First-principles data

- monoclinic HfO2, Hf-site Lu neighboring Cu at an interstitial site (Lu_Hf–Cu_i), charge +1, spin 1/2, about C1 symmetry, nucleus: Hf with 7 O at 2.05 to 2.24 Å and 1 Cu at 2.55 Å, 2.55 Å from the atom with the most spin: hybrid DFT (HSE06) (remark: hardly checked against measurements for such a metal; the isotropic part lacks core polarization) principal component of A(¹⁷⁷Hf) with the smallest absolute value -5.22 MHz, principal component of A(¹⁷⁷Hf) with the second-largest magnitude -5.57 MHz, largest-magnitude principal value of the ¹⁷⁷Hf hyperfine tensor -6.31 MHz